DFT results

When the (100) surface of La3Cu2Zn7 [C2/m] (4.4 Å film) is calculated with r²SCAN+SOC (remark: doubtful: it includes the strain energy of another functional's geometry), the γ_surf is 1.03 J/m^2.
When the (0001) facet of hexagonal ZnLi2Si [P6_3/mmc, No. 194] (16.3 Å film) is calculated with LDA (remark: doubtful: it includes the strain energy of another functional's geometry), the γ_surf is 0.48 J/m^2.
When the (101) facet of tetragonal Sn3La4Sr2O2 [I4/mmm, No. 139] (14.5 Å film) is calculated with GGA-PBEsol, the γ_surf is 0.77 J/m^2.
We ran GGA-PBEsol on the (110) facet of tetragonal Ni4PtFe4Mn [P4mm, No. 99] (3.6 Å film) and found that its γ_surf is 2.50 J/m^2.
When the (010) facet of monoclinic ordered Cd0.25Zn0.75S [Cm, No. 8] (9.6 Å film) is calculated with GGA-PBEsol, the γ_surf is 0.43 J/m^2.
We ran optB88-vdW on the (10-10) facet of rhombohedral TlRbI2 [R-3m, No. 166] (4.3 Å film) (remark: doubtful: it includes the strain energy of another functional's geometry) and found that its γ_surf is 0.28 J/m^2.
We ran PBEsol+D3 on the (010) facet of orthorhombic BaHOBr [Pnma, No. 62] (8.6 Å film) (remark: doubtful: it includes the strain energy of another functional's geometry) and found that its γ_surf is 0.42 J/m^2.
We ran mBEEF on the (110) surface of ScRu2Bi [Fm-3m] (6.8 Å film) (remark: doubtful: it includes the strain energy of another functional's geometry) and found that its γ_surf is 1.64 J/m^2.
We ran GGA-PBEsol on the (100) facet of monoclinic Ni5Pd7 [C2/m, No. 12] (16.3 Å film) and found that its γ_surf is 1.96 J/m^2.
We ran HSE on the (11-20) facet of trigonal CoRaO6At [P312, No. 149] (5.2 Å film) and found that its γ_surf is 0.69 J/m^2.
When the (100) surface of Fe2Pt3 [Fdd2] (4.6 Å film) is calculated with HSEsol (remark: doubtful: it includes the strain energy of another functional's geometry), the γ_surf is 1.80 J/m^2.
We ran HSE on the (110) facet of orthorhombic AlGaNP [Pmc2_1, No. 26] (9.1 Å film) and found that its γ_surf is 0.74 J/m^2.
We ran r²SCAN+D3(BJ) on the (001) facet of orthorhombic ZrLu2O5 [Cmcm, No. 63] (5.4 Å film) and found that its γ_surf is 1.72 J/m^2.
When the (010) facet of monoclinic InAgSeTe [Cc, No. 9] (13.3 Å film) is calculated with HSE, the γ_surf is 0.27 J/m^2.
We ran r²SCAN on the (100) surface of Ta3V2C5 [C2/m] (8.9 Å film) and found that its γ_surf is 3.32 J/m^2.
We ran HSE on the (110) facet of tetragonal Al3AgCo2 [P4/mmm, No. 123] (6.0 Å film) (remark: doubtful: it includes the strain energy of another functional's geometry) and found that its γ_surf is 1.97 J/m^2.